compound; space group; case; method; remark; bulk modulus B0 [GPa]
PbIr2; Pnma, no. 62; in the Ir2Sn lattice; SevenNet-0 (machine-learned potential); -; 210
Cr2B3; Cmcm, no. 63; -; r2SCAN; -; 312
IrLu5LaSe2; Amm2, no. 38; -; PBEsol; -; 66
GaInMg5Ca; C2/c, no. 15; -; PBEsol; doubtful: the k-mesh, or the interpolation on it, may be too coarse; 38
MgHg2SeTe2; P3m1, no. 156; -; PBEsol; -; 42
infinite-layer NiYO2; P4/mmm, no. 123; -; MACE-MPA-0 (machine-learned potential); -; 169
Pb3Rb2Te5; C2/m, no. 12; -; r2SCAN; -; 17
Cd3PCl3; Pm, no. 6; -; HSE06; -; 20